We ran BEEF-vdW on ZrMnGe in No. 139 and found that its net magnetization is 0.83 μB/atom.
When ordered Hf0.5Zr0.25Ti0.25O2 in No. 6 (uniaxial strain ∥ [001]: +1%) is calculated with PET-MAD-S 1.6 (machine-learned potential), the mean atomic volume is 19.8 Å³/atom.
When BaP2O4H4 in No. 68 (uniaxial strain ∥ [001]: +0.5%) is calculated with DD-r2SCANH, the calculated direct gap E_g,dir is 8.533 eV.
When RbAlP in No. 12 (lattice parameters set to RbInP values) is calculated with WC, the calculated direct gap E_g,dir is 1.023 eV.
When Pt6PbAl in No. 123 is calculated with PET-OMat-S (machine-learned potential), the formation enthalpy is -0.39 eV/atom.
We ran PET-OMat-S (machine-learned potential) on V6TaMn in No. 65 and found that its mean atomic volume is 13.7 Å³/atom.
We ran LDA on Ca2TeF2 in No. 164 and found that its mean atomic volume is 19.3 Å³/atom.
When ordered Sn0.8Ge0.2Te in No. 166 is calculated with r2SCAN0, the calculated direct gap E_g,dir is 0.755 eV.
When cubic SrNiO3 is calculated with r2SCAN+SOC (remark: doubtful), the net magnetization is 0.27 μB/atom.
When CrFe3Te4 in P-43m is calculated with PBEsol, the cell parameter a is 5.649 angstrom, the density is 6.723 g/cm3, the ⟨d_NN⟩ is 2.498 angstrom, the shortest center-to-vertex distance in the Te coordination polyhedron is 2.488 angstrom and the maximum first-shell bond length around tellurium is 2.565 angstrom.
We ran r2SCAN on ordered Hf0.75Zr0.25Sb0.5As0.5 in No. 156 and found that its mean atomic volume is 21.8 Å³/atom.
When Ba2Al3InO8 in P3 is calculated with HSE06, the calculated band gap is 4.57 eV.
We ran SCAN on YAuO2 in No. 194 (uniaxial strain ∥ [11-20]: +1.5%) and found that its harmonic average of the effective mass of holes over crystal directions is 0.725 m0, its elastic strain energy is 1.501 meV atom⁻¹ and its σ_uniaxial (tensile > 0) is 2.051 GPa.
When MoFeIr2 in No. 123 (uniaxial strain ∥ [001]: +2.4%) is calculated with r2SCAN, the cell parameter a is 3.756 angstrom, the length of lattice vector c is 3.864 angstrom, the density is 16.34 g/cm3, the ⟨d_NN⟩ is 2.656 angstrom, the shortest center-to-vertex distance in the Mo coordination polyhedron is 2.656 angstrom and the maximum first-shell bond length around molybdenum is 2.694 angstrom.
When FeCoNi2 in No. 139 (under biaxial strain of -1.2% in the (001) plane) is calculated with PBEsol, the net magnetization is 1.40 μB/atom.
When Rh4Zn3Bi in No. 139 is calculated with r2SCAN, the formation enthalpy is -0.33 eV/atom.